First-principles data

With r2SCAN meta-GGA, we obtain for MgPdAgAl (space group F-43m) a mean imaginary part of the interband dielectric function from 800 to 2500 nm of 5.5.
With r²SCAN+rVV10, we obtain for Ba3Pd4Bi4 (space group Immm) a bare plasma frequency ω_pl of 2.93 eV, a Fermi velocity v_F (rms) of 4.61 ×10⁵ m/s, an electrical resistivity times electron MFP of 27.6 ×10⁻¹⁶ Ω m², a lowest plasma frequency ω_p of 1.89 eV, a maximum plasma frequency of 3.53 eV and a product of bulk resistivity and mean free path (ρ_0λ) along the optimal axis of 20.3 ×10⁻¹⁶ Ω m².
Calculations on LaNi3In2 (space group P-62m) with r2SCAN meta-GGA yield a N(E_F) of 0.82 per eV per atom.
With r²SCAN+rVV10, we obtain for Cs2Ag2BaI6 (space group C2/m) a cell volume per atom of 47.5 Å^3/atom.
Calculations on IrPdSi (space group Pnma) with r2SCAN meta-GGA yield a mean imaginary part of the interband dielectric function from 800 to 2500 nm of 33.
With r²SCAN+rVV10, we obtain for PbSCl (space group C2/m) a m*_DOS (electrons) of 1.6 m_0, an effective DOS N_c (T = 300 K) of 4.9e+19 per cm³, a gap to the next-higher conduction band of 0.09 eV, a m_h of 0.77 m_0, a valence band DOS mass of 0.91 m_0 and an effective density of states at the valence band edge at 300 K of 2.2e+19 per cm³.
With r2SCAN meta-GGA, we obtain for Pd4CuZn5 (space group P4/mmm) a zz component of the Cu electric-field-gradient tensor in its principal axis system of 0.70 ×10²¹ V/m², an EFG asymmetry (Cu) of 0.00, an unsigned quadrupole coupling constant (QCC) of Cu of 3.74 MHz and a position of the highest-frequency peak in the copper NQR spectrum of 1.87 MHz.
With r2SCAN meta-GGA, we obtain for La2MnRh4Sb3 (space group P-4m2) a La 5d contribution to N(E_F) in states per eV per La atom of 0.57, a La 4f contribution to N(E_F) in states per eV per La atom of 0.066, a Mn 3d contribution to N(E_F) in states per eV per Mn atom of 0.24, a Rh 4d contribution to N(E_F) in states per eV per Rh atom of 0.50, a Sb 5s contribution to N(E_F) in states per eV per Sb atom of 0.016 and a Sb 5p contribution to N(E_F) in states per eV per Sb atom of 0.28.
Calculations on Tl2SnAs2O6 (space group P-3m1) with r²SCAN+rVV10 yield a Sn 5p orbital occupancy per atom of 0.9, an occupied Sn 5p band centre relative to the VBM of -4.98 eV, an As 4s orbital occupancy per atom of 1.2, an occupied As 4s band centre relative to the VBM of -7.48 eV, an As 4p orbital occupancy per atom of 1.8 and an occupied As 4p band centre relative to the VBM of -4.29 eV.
Calculations on Sr2CrSnO6 (space group P4/mmm) with r²SCAN+U yield a cell volume per atom of 12.3 Å^3/atom.
Calculations on Cs3HI2 (space group P-3m1) with r²SCAN+rVV10 yield an average Cs Bader charge of 0.80 e, an average H Bader charge of -0.78 e and an average I Bader charge of -0.81 e.
With r²SCAN shifted to the HSE06 gap, we obtain for TlPdGaF6 (space group P312) a direct absorption onset at α = 1 μm⁻¹ of 3.84 eV, a theoretical optical absorption onset relative to E_g of 0.06 eV, a direct absorption onset at α = 10 μm⁻¹ of 6.26 eV, a direct optical absorption coefficient α at λ = 589 nm of 0.00 per μm and an ideal solar cell efficiency for a 0.5 μm thick absorber with direct absorption only of 0.2 %.
Calculations on ordered Ba2.5Ca0.5Ga2 (space group C2/m) with r2SCAN meta-GGA yield a ρλ along the worst axis of 427 ×10⁻¹⁶ Ω m².
With r2SCAN meta-GGA, we obtain for LaCuAl2 (space group Cmcm) a spectral width of the hyperbolic regime of 0.00 eV and a mean imaginary part of the interband dielectric function from 800 to 2500 nm of 26.
With r²SCAN+U, we obtain for Rb2CuClF3 (space group Aea2) a magnetization M of 0.14 Bohr magnetons per atom.
Calculations on Rb3Y2ScTe6 (space group C2/m) with r²SCAN shifted to the HSE06 gap with spin–orbit coupling yield a RI (λ = 589 nm, ⊥ ab plane) of 2.57, an index of refraction for b-polarized light (589 nm) of 2.90 and a refractive index for 589 nm light polarised parallel to the a-axis of 2.90.
Calculations on La2Co2Zn15 (space group R-3m) with r2SCAN meta-GGA yield a N(E_F) of 0.35 per eV per atom.
Calculations on K2CaCu6O2(AsO4)4 (space group C2) with r²SCAN shifted to the HSE06 gap yield a direct absorption onset at α = 1 μm⁻¹ of 3.68 eV, a theoretical optical absorption onset relative to E_g of 0.17 eV, a direct absorption onset at α = 10 μm⁻¹ of 3.82 eV, a direct optical absorption coefficient α at λ = 589 nm of 0.00 per μm and an ideal solar cell efficiency for a 0.5 μm thick absorber with direct absorption only of 0.7 %.
Calculations on SrAu2 (space group I41/amd) with r2SCAN meta-GGA yield an imaginary part of the interband dielectric function at 3 eV of 7.1 and an imaginary part of the interband dielectric function at 5 eV of 5.5.
Calculations on CdInVF6 (space group C2) with r²SCAN+U yield an effective density of states at the valence band edge at 300 K of 2.7e+20 per cm³, a valence-band separation E_v1 − E_v2 within the VBM spin channel of 0.10 eV and an absolute energy difference between the majority- and minority-spin VBMs of 0.61 eV.
With r²SCAN+U, we obtain for CoCrO4H2 (space group P-3m1) an average Co Bader charge of 1.53 e, an average Cr Bader charge of 1.86 e, an average O Bader charge of -1.17 e and an average H Bader charge of 0.65 e.
Calculations on Mo4ZnGaC2 (space group P-6m2) with r2SCAN meta-GGA yield an imaginary part of the interband dielectric function at 3 eV of 18 and an imaginary part of the interband dielectric function at 5 eV of 7.7.
With r2SCAN meta-GGA, we obtain for MgGaSn4 (space group P21/c) an optical dielectric constant (real part, 633 nm) of -35 and an ε″(633 nm) of 28.
Calculations on La6Au5Sn (space group Cmmm) with r2SCAN meta-GGA yield an optical dielectric constant (real part, 633 nm) of -7.4 and an ε″(633 nm) of 15.